First-principles data

Calculations on CaWS4 (I41/a, no. 88) with r2SCAN yield a volume of 24 Å³/atom.
Calculations on FeNiSi (Pnma, no. 62) (j: 0.4, double counting: fixed, bands: r2scan, kelvin: 600) with r2SCAN+DMFT at 600 K with J = 0.4 eV and a fixed double counting, paramagnetic yield a paramagnet's gap by DMFT of 0.0 eV and a mass enhancement by DMFT of 1.46.
Calculations on V8MoGe (P2/m, no. 10) with r2SCAN yield a shear modulus of 43 GPa and a Young's modulus of 121 GPa.
With a learned potential, on a structure that the potential relaxed and DFT didn't, we obtain for ZrCoB2 (Pnma) a volume by a learned potential, on a structure that it relaxed and DFT didn't of 10.32 Å³ per atom, a formation energy by a learned potential, on a structure that it relaxed and DFT didn't of -0.666 eV per atom and an energy above rivals by a learned potential, on a structure that it relaxed and DFT didn't of 146 meV per atom.
With r2SCAN, we obtain for PtInSi2 (P2/m, no. 10) a volume of 20 Å³/atom.
With r2SCAN+U+rVV10, we obtain for FeScSb2O6 (R3, no. 146) a density of 4.72 g/cm³ and an energy above competing phases of 56 meV/atom.
Calculations on K4MnGa3O8(OH)4 (P1) with r2SCAN yield a formation energy of -1.7 eV/atom.
With HSE06, we obtain for ZrV2O5 (P21/c, no. 14) a volume of 11 Å³/atom.
Calculations on Gd6WO12 (R-3, no. 148) with r2SCAN yield a volume of 14 Å³/atom.
Calculations on Y3BiO6 (P-1, no. 2) with r2SCAN+rVV10 yield a calculated least direct gap of 2.34 eV.
Calculations on Be2AlPN4 (I-42m, no. 121) with r2SCANh yield a formation energy of -1.3 eV/atom.
Calculations on BiCo2GaO5 (Pca21, no. 29) with HSE06+D3 yield a largest atomic moment of 2.47 μB, a magnetisation of 0.00 T and a lead of parallel spins over the best other order of -46 meV per magnetic atom.
With r2SCAN, we obtain for FeCoGe2 (C2/m, no. 12) a largest atomic moment of 2.66 μB, a magnetisation of 0.00 T, a size of the spin polarisation at Fermi level of 0.00 % and a lead of parallel spins over the best other order of -73 meV per magnetic atom.
Calculations on MoRe3C2 (P-6m2, no. 187) with r2SCAN yield a density of 16.01 g/cm³, a cohesive energy of 7.21 eV/atom and a states at Fermi level of 0.319 per eV per atom.
With r2SCAN+rVV10, we obtain for the (211) surface plane of dzharkenite (FeSe2) (ISPIN = 1) (remark: may be polar) a surface energy of 1.4 J/m2.
Calculations on In3C (P21/m, no. 11) with r2SCAN yield a density of 6.60 g/cm³, a cohesive energy of 3.69 eV/atom and a states at Fermi level of 0.35 per eV per atom.
With r2SCAN+rVV10, we obtain for ZrV2S5 (P-1) a calculated band gap of 0.0 eV.
With r2SCAN, we obtain for Li8V5S14 (P21/m, no. 11) a bulk modulus of 51 GPa.
With r2SCAN+U+rVV10, we obtain for W2MoO7 (P2/c, no. 13) a formation energy of -2.1 eV/atom.
With r2SCAN, we obtain for GeSe3S (Ama2, no. 40) a formation energy of -0.2 eV/atom.
Calculations on HfNbSi2 (I4/mmm) with r2SCAN yield a net magnetic moment of 0.0 μB/atom.
Calculations on MgAl2ZrN4 (Pc) with r2SCAN yield a shear modulus of 78 GPa and a Young's modulus of 202 GPa.
Calculations on MnV11N6H2 (Pm, no. 6) with r2SCAN yield a formation energy of -0.9 eV/atom.
With r2SCAN+rVV10, we obtain for Si2Se3 (P63/mmc, no. 194) a net magnetic moment of 0.0 μB/atom.